An ordered monolayer of the amine C4H11N (R-NH2 → RNH2*, R = butyl) on bare β-Mo2N(001) was studied in rev-vdW-DF2 (remark: this kind of calculation missed its lab check; r2SCAN+rVV10's magnetism here may be an artefact), where its grafting density σ with the lower energy per molecule (tested at 3.69 and 5.54) equals 3.69 molecules/nm².

The H-Na pair (H_i–Na_Cu) in cuprite (red copper oxide) (in its lowest form at each charge) was studied in DFT-HSE06 (remark: energies and stresses disagree on it; not checked against measurements), where its charge-state +1 relaxation volume, Fermi level pinned to the valence band edge equals 11.1 Å^3 and its relaxation volume ΔV_rel of the +1 charge state, Fermi energy at the conduction band edge equals 15.0 Å^3.

Within DD-PBE0, substitutional Cl at the O site in a-InGaZnO with In:Ga:Zn = 5:1:3 (at an O site originally bonded to Zn at 1.99 Å, In at 2.05 Å, In at 2.09 Å) (remark: a learned potential made the glass; not checked against measurements; one site in one model; includes a lasting rearrangement of the glass) is found to have a reaction energy ΔE for V_O (charge 0) + ½Cl2 → filled site (charge +1) with E_F at the conduction band minimum (negative if favourable) of -1.80 eV and a reaction energy ΔE for V_O (charge +2) + ½Cl2 → filled site (charge +1) with E_F at the conduction band minimum (negative if favourable) of -2.49 eV.

Within B2GP-PLYP-D3(BJ)//ωB97X-D3(BJ), the gas-phase dissociative ionization e⁻ + VH(NHMe)3 → VH(NHMe)2⁺ + NHMe + 2 e⁻ (remark: not checked against measurements; spin-contaminated) is found to have a thermochemical threshold E_th(0 K) of 10.16 eV.